At the r²SCAN+D3(BJ) level, S₂Se₄Zr₃ (R3) (-1% uniaxial strain parallel to [0001]) shows an average Poisson strain of 0.058 %.
According to GGA-PBEsol, AcO₆ScSe (P312) has a lowest Γ-point phonon frequency excluding acoustic modes (imaginary reported as negative) of 76.81 cm⁻¹, an average ε∞ of 4.162, a zero-frequency electronic refractive index (directional average) of 2.040 and a ne − no of -0.122.